First-principles data

HSEsol gives rhombohedral KNbO3 (space group R3m) a calculated smallest direct gap of 4.572 eV.